Calculated properties

revPBE run on normal spinel nickel aluminate (remark: doubtful) finished: density of states within about 0.4 eV of the Fermi level = 0.415 states/eV per atom, spin polarisation near the Fermi level = -99.99 %
r²SCAN run on Cd2STe (R3m), neutral Cd vacancy (next to 1 S and 3 Te), 28-atom cell finished: computed widest gap near the Fermi level = 0.583 eV, computed gap between filled and empty levels = 0.000 eV
PBEsol run on Al4PAs2Sb (Cm), (010) surface, 4.1 Å film finished: mean distance to the nearest neighbour = 2.391 Å, distance between the film's outermost nuclei = 3.108 Å, shortest distance between two atoms = 2.301 Å
PBE run on ordered Zr0.5Ti0.5Si2 (No. 22) finished: lattice constant a = 4.972 Å, lattice constant b = 8.512 Å, lattice constant c = 8.794 Å, density = 4.487 g/cm³, mean distance to the nearest neighbour = 2.607 Å, shortest distance between two atoms = 2.589 Å
PBEsol run on SnGe9Si2 (P3m1), Ga substituting for Sn, 1 in 4 finished: lattice constant a = 4.001 Å, lattice constant c = 19.91 Å, mean distance from the doped site to its 4 nearest neighbours = 2.434 Å, change in volume per atom = -1.101 %
r2SCAN+D3(BJ) run on ordered WS0.5Se1.5 (No. 12), freestanding sheet, 2 layers thick finished: mean electron mass = 0.42 m_e
PBE run on (110) LiAg2Ga surface (No. 225), 4.5 Å thin film finished: surface energy = 0.68 J/m2
TPSS run on boron nitride (No. 42), freestanding sheet, 1-layer (remark: doubtful: it includes the strain energy of another functional's geometry) finished: energy of formation = -1.27 eV/atom
r²SCAN run on C15 Laves phase BaPd2 finished: lattice constant a = 8.019 Å; vs experiment: a = 7.953 Å (C15 Cu2Mg type)
PBEsol run on (100) silver thiophosphate surface (No. 31), 3.8 Å thin film finished: ionization energy = 5.30 eV
LDA run on (110) MgAg2 surface (No. 12), 5.9 Å thin film finished: work function = 4.24 eV
rev-vdW-DF2 run on nickel gallium sulfide (No. 164), freestanding sheet, 1-layer finished: mean distance to the nearest neighbour = 2.282 Å, height between the outermost atoms = 8.898 Å, lattice constant a = 3.616 Å